We ran r2SCAN+rVV10 on interstitial Zr inside the layer in free-standing monolayer ZrNCl (β) (remark: the same atoms are lower as another defect; not checked against measurements) and found that its binding energy of the free neutral atom to the sheet (positive if bound) is 2.21 eV.
When iodine ad-atom on a single freestanding sheet of 2H-phase MoSe2 is calculated with HSE06 (remark: not checked against measurements), the binding energy of the free neutral atom to the sheet (positive if bound) is 0.37 eV.